Computed values

We ran PBE on Hg2ZnTe3 (C2) (-0.5% uniaxial strain along [100]) and found that its energy relative to the unstrained cell is 0.062 meV/atom and its uniaxial stress, positive in tension is -0.134 GPa.
We ran r2SCAN on AuCuSb (Pmm2) and found that its density of states within about 0.2 eV of the Fermi level is 0.340 states/eV per atom.
When K2Na3Ag3Se4 (Cm) (+2% biaxial strain in the (001) plane) is calculated with PBE, the longest distance from Se to its first shell of neighbours is 2.856 Å and the strain normal to the (001) plane is -1.545 %.
When WMoN2 (P-3m1) (+1.2% biaxial strain in the (0001) plane) is calculated with SevenNet-l3i5 (machine-learned potential), the energy relative to the unstrained cell is 4.876 meV/atom and the mean in-plane stress, positive in tension is 6.065 GPa.
When HfTiIr2Si4 (Pm) (-1% uniaxial strain along [010]) is calculated with SCAN, the density of states within about 0.2 eV of the Fermi level is 0.496 states/eV per atom.
When LuNbC2 (R-3m) is calculated with LDA (VWN), the density of states at the Fermi level is 0.168 states/eV per atom and the mean Fermi velocity is 5.167 10⁵ m/s.
When Fe3CoNi8 (P2/m) (+2.25% uniaxial strain along [001]) is calculated with rVV10, the magnetic moment is 1.3 μB per atom.
We ran MACE-MPA-0 (machine-learned potential) on HfWO4 (P21/c) (+0.5% uniaxial strain along [010]) and found that its energy relative to the unstrained cell is 0.073 meV/atom and its uniaxial stress, positive in tension is 0.345 GPa.